Calculated properties

1. PSG with a cation fraction P/(P + Si) of 1/9 (model Si₃₂P₄O₇₄), reaction P-O + CH3OH → P-OCH3 + H-O of one molecule with one P-O bond, single representative site, bond length 1.56 Å, bond angle 124° at the leaving O, nearest neighbors 4 O for the attacked P and 1 P and 1 Si for the leaving O: r2SCAN+rVV10 (remark: the glass is a bond-switching model) zero-point energy correction to the pre-reaction complex energy (relative to the free gas and the empty glass) 0.09 eV
2. glassy InGaZnO₄, reaction In-O + NH3 → In-NH2 + H-O of one molecule with one In-O bond, at one 2.12 Å bond chosen for a low-lying TS, where the attacked In has 6 O neighbors and the leaving O has 1 Zn and 2 In, at 116° and 138° to the bond: r2SCAN+rVV10 (remark: a learned potential made the glass; other bonds change too) zero-point energy correction to the pre-reaction complex energy (relative to the free gas and the empty glass) 0.16 eV, ZPE(TS) − ZPE(free gas) − ZPE(empty glass) 0.04 eV, ZPVE contribution to the reaction energy ΔEr (w.r.t. the gas-phase reactant and guest-free glass) 0.13 eV
3. a-SiO₂ (1 OH per 6 Si, Si₃₆O₇₅H₆ supercell), reaction Si-OH + HBr → Si-Br + H2O of one molecule with one Si-OH bond, local geometry of one 1.61 Å bond selected for an energetically low transition state: target Si linked to 4 O, outgoing O to 1 H and 1 Si at 125° relative to the reacting bond: r2SCAN+rVV10 (remark: the glass is a bond-switching model) zero-point energy correction to the pre-reaction complex energy (relative to the free gas and the empty glass) 0.05 eV, ZPE-corrected minus uncorrected reaction energy (relative to the free gas and the empty glass, by-product released to the gas phase) 0.06 eV
4. glassy As₂Se₃, reaction As-As + HF → As-F + H-As of one molecule with one As-As bond, at a single 2.57 Å bond chosen to give a low transition state, with the attacked As bonded to 2 Se and 1 As and the departing As bonded to 2 Se and 1 As at 93° and 104° to the bond: r2SCAN+rVV10 (remark: a learned potential made the glass) zero-point energy correction to the pre-reaction complex energy (relative to the free gas and the empty glass) 0.04 eV, ZPVE contribution to the reaction energy ΔEr (w.r.t. the gas-phase reactant and guest-free glass) 0.00 eV
5. glassy GeSe, reaction Ge-Se + H2O → Ge-OH + H-Se of one molecule with one Ge-Se bond, one typical 2.37 Å bond, attacked Ge coordination: 2 Se + 2 Ge, leaving Se coordination: 2 Ge, angle at leaving Se: 107°: r2SCAN+rVV10 (remark: a learned potential made the glass; other bonds change too) zero-point energy correction to the pre-reaction complex energy (relative to the free gas and the empty glass) 0.06 eV
6. amorphous Hf2Si2O5N2, reaction Hf-O + H2 → Hf-H + H-O of one molecule with one Hf-O bond, at one 2.11 Å bond picked for a low product, with the attacked Hf bonded to 4 O and 2 N, and the leaving O to 3 Hf at angles of 91° and 122° to the bond: r2SCAN+rVV10 (remark: a learned potential made the glass) zero-point energy correction to the pre-reaction complex energy (relative to the free gas and the empty glass) 0.22 eV, ZPE(TS) − ZPE(free gas) − ZPE(empty glass) 0.15 eV
7. glassy Y₂O₃, reaction Y-O + H2 → Y-H + H-O of one molecule with one Y-O bond, reacting bond 2.28 Å, picked for a low product, attacked Y CN(O) = 6, leaving O CN(Y) = 4, angles to the bond 89°/100°/134°: r2SCAN+rVV10 (remark: a learned potential made the glass) zero-point energy correction to the pre-reaction complex energy (relative to the free gas and the empty glass) 0.17 eV
8. glassy WO₃, reaction W-O + NH3 → W-NH2 + H-O of one molecule with one W-O bond, for one 1.69 Å W–O bond taken as typical, the attacked W having 6 O neighbours and the leaving O having 1 W neighbours: r2SCAN+rVV10 (remark: a learned potential made the glass; other bonds change too; its cells are open ones, with large voids) zero-point energy correction to the pre-reaction complex energy (relative to the free gas and the empty glass) 0.13 eV
9. amorphous Si4O5N2, reaction Si-N + H2 → Si-H + H-N of one molecule with one Si-N bond, at one 1.74 Å bond picked as typical, with the attacked Si bonded to 2 O and 2 N, and the leaving N to 3 Si at angles of 115° and 126° to the bond: r2SCAN+rVV10 (remark: a learned potential made the glass) zero-point energy correction to the pre-reaction complex energy (relative to the free gas and the empty glass) 0.11 eV, ZPVE contribution to the reaction energy ΔEr (w.r.t. the gas-phase reactant and guest-free glass) 0.28 eV
10. glassy ZnSnO₃, reaction Zn-O + NH3 → Zn-NH2 + H-O of one molecule with one Zn-O bond, at one 1.96 Å bond picked for a low product, with the attacked Zn bonded to 4 O, and the leaving O to 3 Zn and 1 Sn at angles of 98°, 109° and 148° to the bond: r2SCAN+rVV10 (remark: a learned potential made the glass; other bonds change too; includes a lasting rearrangement of the glass) zero-point energy correction to the pre-reaction complex energy (relative to the free gas and the empty glass) 0.14 eV